First-principles data

3R-MoSSe [R3m], sheet, 4 layers | PBE+D3(BJ) (remark: doubtful) | ionisation energy: 3.6 eV
(112̄0)-oriented Ge₂SiC surface [P3m1], 3.6 Å thick film | PBE+D3(BJ) | ionisation energy: 4.4 eV
(110)-oriented Pb₄SSe₃ surface [P4/mmm], 9.1 Å thick film | DFT-PBE | ionisation energy: 4.3 eV
(101̄0)-oriented 2H-indium(III) arsenide surface, 11.2 Å thick film | DFT-PBEsol | ionisation energy: 4.9 eV [measured: InAs (F-43m): ionisation energy = 5.3 eV (photoemission threshold)]
(101)-oriented scheelite hafnium germanate surface, 8.8 Å thick film | DFT-PBEsol | ionisation energy: 6.2 eV
WMoS₄ [C2/m], sheet, 1 layer thick | HSE06@PBE | ionisation energy: 6.0 eV
Mg5Se2Te3 [C2/m], (100) surface, 13.7 Å film | rSCAN | ionisation energy: 5.5 eV
(010)-oriented InGaS₃ surface [Cm], 3.8 Å thick film | HSE06@PBE | ionisation energy: 6.9 eV
WMoSSe3 [Pmn21], sheet, 3 layers | PBE+D3(BJ) (remark: doubtful) | ionisation energy: 4.5 eV
(001)-oriented caesium triiodide surface [Pnma], 15.7 Å thick film | DFT-r2SCAN | ionisation energy: 6.2 eV
(010)-oriented In₂GaAs₂Sb surface [Cm], 6.4 Å thick film | DFT-r2SCAN | ionisation energy: 5.0 eV
CdZn4S5 [R3m], (11-20) surface, 3.8 Å film | DFT-PBE | ionisation energy: 6.0 eV